Si3N4(10-10) (β phase, clean surface + 2.3 adsorbed HCl per nm²), periodic surface cell, 1.32 nm² in area; r2SCAN+rVV10 (remark: a rebuilt layer, which a real surface needn't reach); VBM of the upper half of the slab vs. vacuum -5.65 eV; E_LUMO − E_vac for the upper half of the slab -2.66 eV
restructured a-HfO2 with F after adsorption of 1.7 HF molecules per nm², periodic surface cell, 1.20 nm² in area; HSE06//r2SCAN+rVV10 (remark: a rebuilt layer, which a real surface needn't reach; one patch of a glass that a learned potential made); VBM of the upper half of the slab vs. vacuum -7.77 eV; E_LUMO − E_vac for the upper half of the slab -2.31 eV